Simulation summary

When Sr4As2O (I4/mmm) is calculated with r2SCANh, the calculated direct band gap is 2.08 eV, the calculated SOC-corrected band gap is 1.94 eV, the theoretical density is 4.47 g/cm3 and the signed distance to the hull of all other phases (positive above) is -44 meV/atom.